Computed values

[r2SCAN meta-GGA] ReCuAl2 [P4/mmm], (211) surface: vacuum work function = 4.54 eV
[r2SCAN+rVV10] tetragonal Zn₂BiSb₃ [P4₁]: modulus of rigidity = 22 GPa, tensile modulus = 56 GPa
[r2SCAN meta-GGA] Ti2Nb3Co4CuGe5 [R3m], temperature: 300: lattice thermal conductivity along the most conductive direction at 300 K (BTE, r2SCAN) = 19.88 W/(m·K), directionally averaged lattice thermal conductivity κ_l at 300 K for a monoisotopic composition (Peierls–Boltzmann equation, r2SCAN) = 19.13 W/(m·K), Γ_4ph/Γ_total of heat-carrying phonons at 300 K (r2SCAN, BTE) = 3.3 %, phonon mean-free-path at a normalised accumulated thermal conductivity of 0.5 at 300 K (Peierls–Boltzmann equation, r²SCAN) = 54.0 nm, r2SCAN phonon thermal conductivity in the a direction at 300 K from Boltzmann transport theory = 19.88 W/(m·K), κ_L along b at 300 K (r2SCAN, phonon BTE) = 19.88 W/(m·K)
[HSE06 hybrid DFT] orthorhombic SrLaNb₂O₃N₃ [Pmc2₁]: calculated E_g (direct) = 2.72 eV, calculated E_g^SOC = 2.69 eV, density ρ = 6.29 g/cm³, formation energy with respect to competing phases = -6 meV/atom
[r2SCAN+rVV10] rhombohedral K₆(O₂)Br₄ [R3̄c]: calculated bandgap energy = 1.39 eV
[r2SCAN meta-GGA] cubic LiLuSn [F4̄3m]: modulus of rigidity = 23 GPa, tensile modulus = 59 GPa
[Boltzmann equation in the hybrid HSE06] rhombohedral LAO [R3̄c], temperature: 300, grain: 20: average lattice thermal conductivity at 300 K from the Boltzmann transport equation (HSE06) = 9.09 W/(m·K), HSE06-BTE phonon thermal conductivity at 300 K, minimised over all directions = 8.33 W/(m·K), κ_L,max/κ_L,min at 300 K (HSE06, BTE) = 1.27, average phonon linewidth-to-frequency ratio at 300 K from the Boltzmann transport equation with HSE06 = 2.18 %, relative weight of the Wigner coherence term in κ_lat at 300 K (BTE with the HSE06 hybrid functional) = 7.89 %, isotropically averaged κ_ph for 20 nm grains at 300 K at the HSE06 level = 6.1 W/(m·K); vs expt.: thermal conductivity 0.32 W/(cm K) (single crystal, substrate at superconducting YBCO bolometer operating temperature)
[r2SCAN, of the electrons alone, at long wavelengths] KMg4(PO4)3 [Pnnm]: refractive index anisotropy (Δn) = 0.008, refraction index = 1.563
[r2SCAN meta-GGA] monoclinic CaPtAuRhO₆ [P2/m]: mean atomic volume = 11.9 A^3/atom
[r2SCAN meta-GGA] cubic Ca₂C₃ [I4̄3d]: modulus of rigidity = 40 GPa, tensile modulus = 100 GPa
[r2SCAN+rVV10] trigonal LiMg₆CoTa₄O₁₈ (101̄1) [P3], no spin (remark: may be polar): specific surface energy = 1.66 J m-2
[r2SCAN, from the optical spectrum] Cu2MnGe [I4/mmm]: plasma frequency of the Drude term = 6.17 eV